First-principles data

- Ge2SnTe4 (110) surface (C2/m, #12), 7.7 Å thick film: GGA-PBEsol vacuum work function 4.7 eV